RPBE//r2SCAN+rVV10 predicts that the reaction In (adatom) + Sb (top layer) → In (top layer) + Sb (adatom) (an adatom's exchange into the top layer) on clean Si(001)-2×1, with its top layer of Sb (2.36 nm² cell) (remark: not checked against measurements; its electronic state is in doubt) has an activation barrier of 1.32 eV and a reverse barrier (from an intermediate) of 0.20 eV. HSE06-D3(BJ)//r2SCAN+rVV10 predicts that the reaction SiH4(g) → SiH3* + H* (dissociative adsorption; SiH3 goes to the As atom and H to the Ga atom) at two top atoms that surface each other across a trough (bare Ga and bare As) on clean (110)-oriented GaAs surface (1.35 nm² supercell) (remark: r2SCAN+rVV10 missed its lab check on barriers) has an activation barrier (from the adsorbed state) of 0.47 eV, a transition-state energy (relative to the separated reactants) of 0.01 eV, a reverse barrier of 0.43 eV and an overall barrier (largest rise from any state to a later one) of 0.47 eV. rev-vdW-DF2 on r2SCAN+rVV10 geometries predicts that the reaction Si-O + H2O → Si-OH + H-O of one molecule with one Si-O bond in Hf2Si2O5N2 in non-crystalline form (attack on Si in one SiO4 unit, breaking a representative 1.59 Å bond to the O that bridges 1 Si and 1 Hf at 129°) (remark: barely checked against measurements; a learned potential made the glass; other bonds change too; probably about 0.2 eV too low, to judge by coupled cluster on molecules; the search is unsure in glasses with a metal; includes the molecule's move from another atom, where it may react more easily; the attacked bond doesn't fully break) has an activation barrier (from the molecule's lowest state beside the bond) of 1.34 eV. r2SCAN+rVV10 predicts that the reaction [C4H9S]* + Mo(C6H6)2 → [C4H9S]Mo(C6H6)* + C6H6 at a full inhibitor layer of butanethiol (bound by BuSH → C4H9S* + ½ H2; 5.6 per nm²) on clean TiN(100) (surface cell area 1.78 nm²) (remark: not checked against measurements; from a constrained structure, not a true saddle; its electronic state is in doubt; the reference layer relaxed to a lower form) has an activation barrier (from the adsorbed state) of 5.60 eV. ωB97M-V//r2SCAN+rVV10 gives the reaction O-H* + Hf(NEtMe)4 → O-Hf(NEtMe)3* + HNEtMe (first ligand exchange) on amorphous SiO2 with 4.1 OH groups per square nanometer (1.45 nm² supercell) (remark: r2SCAN+rVV10 missed its lab check on barriers; a barrierless path may exist; a lower path may exist; one patch of a glass that a learned potential made) an activation barrier (from the adsorbed state) of 0.21 eV, a transition-state energy (relative to the separated reactants) of -1.21 eV, a reverse barrier (from the adsorbed products) of 1.30 eV and an overall barrier (largest rise from any state to a later one, desorption included) of 0.46 eV. r2SCAN+rVV10 gives the reaction BCl3(g) → BCl2* + Cl* (dissociative adsorption; BCl2 goes to the Ge atom and Cl to the Si atom) at the two atoms of one dimer (bare Si and bare Ge) on otherwise H-saturated Si(001)(2×1) (2.36 nm² supercell) (remark: this method missed its lab check on barriers; no saddle was found) an activation barrier (from the start of the path) of 0.00 eV. rev-vdW-DF2//r2SCAN+rVV10 predicts that the reaction O-H* + Ru(EtCp)(dmpd) → O-Ru(dmpd)* + EtCpH (Ru(EtCp)(dmpd) = (2,4-dimethylpentadienyl)(ethylcyclopentadienyl)ruthenium) on amorphous Al2O3 with 7.2 OH per nm² (1.11 nm² cell) (remark: r2SCAN+rVV10 missed its lab check on barriers; crowded by its periodic images; one patch of a glass that a learned potential made; the slab has a lower form) has an activation barrier (from the adsorbed state) of 1.70 eV and a transition-state energy (relative to the separated reactants) of 0.61 eV. ωB97M-V//r2SCAN+rVV10 predicts that the reaction PH3 → PH2* + H* on amorphous HfO2 surface bearing 6.7 OH groups per nm² (surface cell area 1.19 nm²) (remark: r2SCAN+rVV10 missed its lab check on barriers; a lower path may exist; one patch of a glass that a learned potential made; other bonds change too) has an activation barrier (from the adsorbed state) of 2.20 eV and a transition-state energy (relative to the separated reactants) of 1.59 eV.